- rhombohedral Ca2TlKBr6 (space group R3, No. 146): DFT-r2SCAN E_onset (α = 10 μm⁻¹) 4.971 eV, reflectance R at λ = 589 nm 9.140 %, refractive index at a wavelength of 589 nm 1.867, Im(ñ) at 589 nm 0.000, refractive index at a wavelength of 193 nm 2.073, Im(ñ) at 193 nm 1.159
- rhombohedral CS14 (space group R-3m, No. 166), at 2 GPa: optB88-vdW (remark: doubtful) average electron effective mass 0.49 m₀
- triclinic C10H5ClO3 (space group P-1, No. 2): r2SCAN+D3(BJ) (remark: doubtful) mh* (harmonic average over directions) 6.490 m₀
- monoclinic TiSn3TeSe7 (space group Cm, No. 8): r2SCAN+D3(BJ) volume per atom 26.3 Å3/atom